Formula & System & Method & Remark & Rh-C bond length in the transition state (breaking bond) [Å] & Magnitude of the imaginary vibrational wavenumber at the saddle point, slab kept rigid [cm-1] & net atomic Bader charges summed over the adsorbate in the transition state [e] & ΔE$_{ZPE}$‡ for the forward reaction [eV] \\
\hline
RhCl(CO)$_{2}$* → RhCl(CO)* + CO* on Rh(211) precovered with 5.6 Cl atoms/nm² & surface cell area 1.07 nm² & rev-vdW-DF2 & the layer rearranges into a higher form than its reference, and a lower one may exist & 2.55 & 194 & -0.45 & -0.03 \\